Li<sub>Nb</sub> in WC-type niobium nitride (1 out of 18) was studied in r2SCAN meta-GGA, where its substitution energy E<sub>sub</sub> equals 2.3 eV. Within GGA-PBEsol, AgAlCu<sub>2</sub>Ni<sub>12</sub> in P-1 (remark: doubtful: it relaxed to a cell whose proportions differ from the given one's by over 8%) is found to have an electronic density of states near the Fermi level (within about 0.4 eV) of 1.299 states/eV per atom, a spin polarization near the Fermi level of -41.63 %, a largest on-site spin moment of 0.484 μ_B and an excess enthalpy over a mechanical mixture of C2/m Ni<sub>6</sub>AgCu and C2/m Ni<sub>6</sub>AlCu of 1.476 meV per atom. PbS<sub>2</sub>Sn in P4/mmm was studied in r2SCAN meta-GGA, where its average volume per atom equals 26 A^3/atom. Neutral V<sub>Ga</sub> (4-fold site) in Cs<sub>2</sub>Ga<sub>3</sub> in Fmmm (30-atom simulation cell, Cs-rich chemical potentials) was studied in GGA-PBEsol, where its E<sub>form</sub> equals 0.9 eV. the (10-10) In<sub>3</sub>Ir<sub>2</sub>Mg<sub>3</sub>Pt surface in P-62m (film thickness 19.7 Å) was studied in TM, where its electron work function equals 4.1 eV. Within r2SCAN meta-GGA, the (100) surface of Sr2Pt2Al3 in C2/m (4.9 Å film) is found to have a mean nearest-neighbour (NN) spacing of 2.586 Å, a film thickness t from the outermost nuclear positions of 3.619 Å and a minimum nearest-neighbour distance of 2.477 Å. Within OFR2, Ga<sub>6</sub>La<sub>2</sub>Ni in Fm-3m (remark: doubtful: it includes the strain energy of another functional's geometry) is found to have a ΔE<sub>f</sub> of -0.6 eV/atom. the (100) CuNi<sub>2</sub>Zr surface in I4/mmm (film thickness 7.6 Å) was studied in BEEF-vdW (remark: doubtful: it includes the strain energy of another functional's geometry), where its E<sub>surf</sub> equals 1.9 J/m². A neutral Sn-on-Cu antisite (site 5 of 5) in AuCu5Sn3Bi3 in P3m1 (36-atom cell) was studied in r2SCAN meta-GGA, where its electronic density of states near the Fermi level (within about 0.4 eV) equals 0.363 states/eV per atom. Within r2SCAN meta-GGA, Pb<sub>Ga</sub> in GaSbSn<sub>2</sub> in I-42d (1 out of 8) is found to have a unit-cell parameter a of 6.421 Å, a c of 12.87 Å, a mean dopant–neighbour distance over the 4 closest atoms of 2.895 Å and a relative change in volume per atom of 2.565 %. Mg6Ir2Ag in P-3m1 was studied in HSE06 hybrid DFT, where its calculated E<sub>g</sub> equals 0.0 eV. Within vdW-DF2, Mo<sub>Sn</sub> in Sb<sub>2</sub>SnTe<sub>4</sub> in R-3m (1 out of 4) (remark: doubtful: the moment doesn't fit the electron count, so bands are partly filled on this k-mesh) is found to have a total spin magnetic moment of the cell of 2.357 μ_B and a largest on-site spin moment of 1.920 μ_B. the (010) Al<sub>6</sub>CuRu<sub>3</sub> surface in Amm2 (film thickness 8.7 Å) was studied in r2SCAN+D3(BJ)-ATM, where its electronic density of states near the Fermi level (within about 0.2 eV) equals 0.382 states/eV per atom. Au<sub>Cu</sub> in CuS<sub>4</sub>Zr<sub>2</sub> in I4<sub>1</sub>/amd (1 out of 4) was studied in optPBE-vdW, where its substitution energy E<sub>sub</sub> equals 1.1 eV. the (110) Al<sub>2</sub>FeRu surface in Fm-3m (film thickness 6.2 Å) was studied in r2SCAN meta-GGA, where its electron work function equals 4.8 eV. The (11-20) surface of V3PO7 in R3m (8.0 Å film) was studied in GGA-PBEsol, where its magnetization M equals 0.5 μ_B/atom.